First-principles data

an In vacancy near the interface of Al2O3 on In-terminated InP(001), 9.4 Å into the InP from interface 2, the lower cation-terminated (001) face of InP against Al2O3, at a site bonded to 4 P by HISS (remark: one site in one model; shallow levels aren't counted; the defect moves or rebonds away from this site) -> stable charge with the Fermi level at the VBM of InP 1 e, stable charge with the Fermi level at the CBM of InP -3 e